* interstitial H near the Si(001)/Si2N2O interface, depth of 0.4 Å in amorphous Si2N2O from interface 2, 1 N neighbor(s) in charge state +1, 1 N neighbor(s) in charge state -1: HSE06 (remark: one site in one model; a metastable level; the H stays a proton, with its electrons on the stack's own atoms; this method missed its lab check) ε(0/-1) − E_VBM, Si 0.90 eV, E_CBM(Si) − ε(0/-1) 0.22 eV, Fermi level above the amorphous Si2N2O VBM at which charge states 0 and -1 have equal formation energy 2.67 eV, E_C − E_t (0/-1, a-Si2N2O) 2.34 eV